First-principles data

amorphous InGaZnO4 of low density (5.53 g/cm³), O atom (bonded to 2 In and 1 Ga; 2.95 Å from the defect) at interstitial H (charge -1; as H on metal; nearest metals In at 1.9 Å, In at 2.0 Å, Zn at 2.2 Å, Ga at 3.2 Å and Zn at 3.3 Å) by HSE06 on r2SCAN geometries (remark: such values missed their lab check; a learned potential made the glass; usually not the lowest form at this charge) -> ¹⁷O quadrupole coupling constant (C_Q) 6.71 MHz